formula & symmetry & theory & result \\
\hline
Mg8Au3Sn2 & Cmmm & r2SCAN & ⟨q_Bader⟩(Mg) 1.53 e; ⟨q_Bader⟩(Au) -2.32 e; ⟨q_Bader⟩(Sn) -2.63 e \\
Y4SnGeTe2 & I-4m2 & r2SCAN+rVV10 & ⟨q_Bader⟩(Y) 1.70 e; ⟨q_Bader⟩(Sn) -1.90 e; ⟨q_Bader⟩(Ge) -2.02 e; ⟨q_Bader⟩(Te) -1.44 e \\
CaScHfPt2 & I-4m2 & r2SCAN & ⟨q_Bader⟩(Ca) 1.42 e; ⟨q_Bader⟩(Sc) 1.53 e; ⟨q_Bader⟩(Hf) 1.46 e; ⟨q_Bader⟩(Pt) -2.20 e \\
teschemacherite (NH4HCO3) & - & r2SCAN+rVV10 & ⟨q_Bader⟩(C) 2.36 e; ⟨q_Bader⟩(H) 0.54 e; ⟨q_Bader⟩(O) -1.28 e; ⟨q_Bader⟩(N) -1.21 e \\
MnNi5 & Cmmm & r2SCAN & ⟨q_Bader⟩(Mn) 0.69 e; ⟨q_Bader⟩(Ni) -0.14 e \\
CdCo4O8 & C2/m & r2SCAN+U & ⟨q_Bader⟩(Cd) 1.43 e; ⟨q_Bader⟩(Co) 1.59 e; ⟨q_Bader⟩(O) -0.97 e \\
Gd4Au2O9 & Pbcn & r2SCAN & ⟨q_Bader⟩(Gd) 2.18 e; ⟨q_Bader⟩(Au) 1.04 e; ⟨q_Bader⟩(O) -1.20 e \\
AcFeHfO5 & C2/c & r2SCAN+U & ⟨q_Bader⟩(Fe) 1.80 e; ⟨q_Bader⟩(Ac) 2.34 e; ⟨q_Bader⟩(Hf) 2.72 e; ⟨q_Bader⟩(O) -1.37 e \\
C10H10O4S2 & P-1 & r2SCAN+rVV10 & ⟨q_Bader⟩(C) 0.27 e; ⟨q_Bader⟩(H) 0.21 e; ⟨q_Bader⟩(O) -1.24 e; ⟨q_Bader⟩(S) 0.10 e \\
YAu2Zn4 & Cmmm & r2SCAN & ⟨q_Bader⟩(Y) 1.86 e; ⟨q_Bader⟩(Au) -1.21 e; ⟨q_Bader⟩(Zn) 0.14 e \\
ZnCoPuO6 & P-31c & r2SCAN+U & ⟨q_Bader⟩(Zn) 1.47 e; ⟨q_Bader⟩(Co) 1.50 e; ⟨q_Bader⟩(Pu) 2.74 e; ⟨q_Bader⟩(O) -0.95 e \\
CaYSn2 & Pmc2_1 & r2SCAN & ⟨q_Bader⟩(Ca) 1.34 e; ⟨q_Bader⟩(Y) 1.53 e; ⟨q_Bader⟩(Sn) -1.43 e \\
Ca4N2ClF & R-3m & r2SCAN & ⟨q_Bader⟩(Ca) 1.45 e; ⟨q_Bader⟩(N) -2.02 e; ⟨q_Bader⟩(Cl) -0.86 e; ⟨q_Bader⟩(F) -0.91 e \\
RhIrPt2 & R3m & r2SCAN & ⟨q_Bader⟩(Rh) 0.15 e; ⟨q_Bader⟩(Ir) 0.03 e; ⟨q_Bader⟩(Pt) -0.09 e \\
AgAsSe2 & P4mm & r2SCAN & ⟨q_Bader⟩(Ag) 0.39 e; ⟨q_Bader⟩(As) 0.51 e; ⟨q_Bader⟩(Se) -0.45 e \\
FeCu4ZnAl2 & P4/mmm & r2SCAN & ⟨q_Bader⟩(Fe) 0.26 e; ⟨q_Bader⟩(Cu) -0.85 e; ⟨q_Bader⟩(Zn) 0.09 e; ⟨q_Bader⟩(Al) 1.53 e \\